Hf2ZrTiSe8 (space group P2), sheet, 1 layer
functional: rev-vdW-DF2
formation energy: -1.21 eV per atom

Sn4CdTe5(001) slab (space group I4/mmm), 15.5 Å thin film
functional: r²SCAN
density of states within about 0.2 eV of the Fermi level: 0.126 states/eV per atom

MoV4, slab model of the (0001) surface, approximately 9 Å thick, {111} in cubic notation
functional: PBEsol
work function: 3.79 eV

LiRaFeF6 (space group P312)
functional: HISS
largest spin moment on one atom: 4.318 μB

SnSi5 (space group P3m1), Ge_Si center (site 5 of 10), sublattice concentration 1/30
functional: BEEF-vdW
density of states within about 0.4 eV of the Fermi level: 0.101 states/eV per atom

Tl2Pd3Se2 (space group R-3m), neutral V_Pd center, 28-site supercell, all Δμ = 0 relative to the elemental phases
functional: HSE06
remark: doubtful: it includes the strain energy of another functional's geometry
formation energy: 0.93 eV

L10 NiFe (space group P4/mmm)
functional: r²SCAN
density of states within about 0.4 eV of the Fermi level: 0.590 states/eV per atom
spin polarisation near the Fermi level: -55.23 %
largest spin moment on one atom: 3.040 μB
experiment: Fe0.5Ni0.5 (alloy, Fm-3m): ordered moment 2.6 μB (for Fe, neutron diffraction and magnetometry)

BiInCuCo(010) slab (space group Pmc2_1), 16.4 Å thin film
functional: BEEF-vdW
remark: doubtful: it includes the strain energy of another functional's geometry
surface energy: 0.37 J/m²

ZnNi2Y(001) slab (space group Pmma), 6.5 Å thin film
functional: r²SCAN
surface energy: 1.00 J/m²

AgGeSiP3 (space group Cm), Fe_Ge center, x_Fe = 25%
functional: PBEsol
density of states within about 0.4 eV of the Fermi level: 0.253 states/eV per atom
spin polarisation near the Fermi level: 2.17 %

BiSn2Pd9 (space group P4/mmm), Pb_Sn center, sublattice concentration 1/4
functional: PBEsol
substitution energy: 0.98 eV

CaNi2P4 (space group Fddd), (010) surface, 11.5 Å film
functional: HISS
remark: doubtful: it includes the strain energy of another functional's geometry
surface energy: 0.99 J/m²

In2AlGaCo3 (space group C2/m)
functional: PBEsol
volume: 14.7 Å³ per atom

MnB2TiO6 (space group R-3)
functional: r2SCAN+SOC
largest spin moment on one atom: 4.559 μB
largest orbital moment on one atom, in size: 0.001 μB

Sr2CuO2Cl (space group R-3m), S substituting for O, 1 in 8
functional: N12
remark: doubtful: it includes the strain energy of another functional's geometry
substitution energy: 2.36 eV

ordered GaTe0.25Se0.75 (space group P6_3mc), Ge_Ga center (site 1 of 4), x_Ge = 12.5%
functional: r2SCAN+D3(BJ)
mean distance from the doped site to its 4 nearest neighbours: 2.666 Å
change in volume per atom: -1.482 %

W2YbLiO8 (space group P2/c)
functional: PBEsol
lattice constant a: 4.951 Å
lattice constant b: 5.877 Å
lattice constant c: 10.86 Å

In2CdSe4 (space group I4_1/amd), Pb_In center, sublattice concentration 1/8
functional: PBEsol
density of states within about 0.4 eV of the Fermi level: 0.110 states/eV per atom

Y2Rh2Zn (space group C2/c), (100) surface, 4.8 Å film
functional: r²SCAN
density of states within about 0.2 eV of the Fermi level: 0.659 states/eV per atom

Ni2PtTi2(100) slab (space group P4/mbm), 6.7 Å thin film
functional: HISS
work function: 3.85 eV

Zn2Cd3S3Se2(100) slab (space group Imm2), 4.0 Å thin film
functional: HSE06
surface energy: 0.29 J/m²

Ga6Ni4Ba (space group P-6m2), neutral H_i center, 33 atoms/cell
functional: PBEsol
density of states within about 0.4 eV of the Fermi level: 0.409 states/eV per atom

Ag2Zn2TeO6 (space group C2/m), (010) surface, 9.2 Å film
functional: HSE06
electron affinity: 3.54 eV

BiSb2Te3 (space group P-3m1), N_Te center (next to 3 Sb), sublattice concentration 1/18
functional: PET-OMAD-S+D3(BJ) (machine-learned potential)
substitution energy: 2.05 eV

CaPt2GaSn (space group P4/nmm), (101) surface, 7.9 Å film
functional: rVV10
work function: 3.58 eV

BiCa(10-10) slab (space group P6_3/mmc), 12.6 Å thin film
functional: r²SCAN
remark: doubtful
density of states within about 0.2 eV of the Fermi level: 0.281 states/eV per atom

Sc4AsTe4 (space group C2/m), neutral V_Sc center (next to 2 As and 4 Te), 27 atoms/cell
functional: LDA
density of states within about 0.4 eV of the Fermi level: 0.176 states/eV per atom

Mo3Ti(010) slab (space group Immm), 4.4 Å thin film
functional: BEEF-vdW
density of states within about 0.2 eV of the Fermi level: 1.492 states/eV per atom

MoSnPtS6 (space group P312)
functional: r2SCAN+rVV10
remark: doubtful: the gap is so narrow that the bands may be inverted
hole mass (harmonic mean over directions): 0.643 m_e

PdSe2 (space group Pbca), Be_Pd center, sublattice concentration 1/8
functional: r2SCAN-L
remark: doubtful: it includes the strain energy of another functional's geometry
substitution energy: 0.36 eV

6H-RuBaO3, Cl_O center (site 1 of 2), sublattice concentration 1/18
functional: r2SCAN+D3(BJ)-ATM
density of states within about 0.4 eV of the Fermi level: 0.665 states/eV per atom

Ta6Y3ON11 (space group Cm), intermediate pair configuration
functional: r²SCAN
lattice constant a: 10.15 Å
lattice constant b: 9.380 Å
lattice constant c: 10.32 Å
shortest distance between the two O atoms: 4.109 Å